With r2SCAN+D3(BJ), we obtain for a Sn_Sb center in lanthanum gold gallium antimonide La2Au4Ga3Sb (No. 115) (sublattice concentration 1/4) a substitution energy of -0.21 eV.